## HgGaBr4 (space group P-1)
HSE06+D3(BJ) results
volume: 30.4 Å³/atom

## Al1 In1 O8 Os2 (space group P-1)
optPBE-vdW results
net moment: 0.13 μB/atom

## Ta4Nb3 (space group P6/mmm)
PBEsol+DMFT results
largest lasting moment of a d shell in the paramagnet: 0.000 μB
largest instantaneous moment of a d shell: 1.719 μB
mass enhancement of the quasiparticles: 1.029

## Ir1 Mo1 V2 (space group Fm-3m)
SG4 results
lowest optical phonon at the zone centre (negative if imaginary): 152.0 cm⁻¹

## Cu2 Ga2 S1 Te3 (space group C2)
PBEsol results
mean electron mass: 0.06 m_e

## Sc2BiO2 (space group I4/mmm)
PBEsol results
density of states within about 0.4 eV of the Fermi level: 0.132 states/eV per atom

## Al2 B6 Mg1 (space group P6/mmm)
HSE06 results
theoretical band gap: 0.00 eV

## C3 Mo2 N1 Ti2 (space group Cmmm)
PBEsol results
electron-phonon coupling constant λ: 0.542
electrons' mean free path at 300 K: 4.699 nm

## Hf1 O8 Pb1 Zr2 (space group I-42m), pressurized to 2.5 GPa
mTASK results
theoretical band gap: 3.24 eV

## B19′ NiTi, +1% axial strain in the [100] direction
HSE06 results
remark: without LO-TO splitting
top optical phonon: 259 cm-1

## AgYScAl (space group F-43m), on the lattice of MgYScAl
LDA results
density of states within about 0.2 eV of the Fermi level: 0.948 states/eV per atom
mean Fermi velocity: 2.473 10⁵ m/s

## AlIn3O4F4 (space group P3m1)
HSE06 results
mean electron mass: 0.35 m_e

## Mo1 P2 (space group C2/m), pressurized to 3 GPa
HSE06 results
lowest optical phonon at the zone centre (negative if imaginary): 195.6 cm⁻¹

## Al3 Rh1 Sn2 Zr3 (space group P-62m)
PET-OMat-S (machine-learned potential) results
bulk modulus: 104 GPa

## Ga1 H2 K1 (space group Cmcm)
r2SCAN results
lattice constant a: 5.389 Å
lattice constant b: 11.81 Å
lattice constant c: 4.520 Å
density: 2.559 g/cm³
mean distance to the nearest neighbour: 1.904 Å

## Ti2TaPd (space group P4/mmm)
r2SCAN results
phonon-limited resistivity at 300 K: 22.3 μΩ cm